According to LAK, F replacing O in the Ti3AlC(001)/m-HfO2(001)/Ti3AlC(001) MIM stack (in the m-HfO2 dielectric, 8.6 Å from the terminating plane of the electrode at interface 1, first shell of 3 Hf, density per area 7.5×10¹³ cm⁻²) (remark: one site in one model) has a charge state at the electrode Fermi level of 1 e.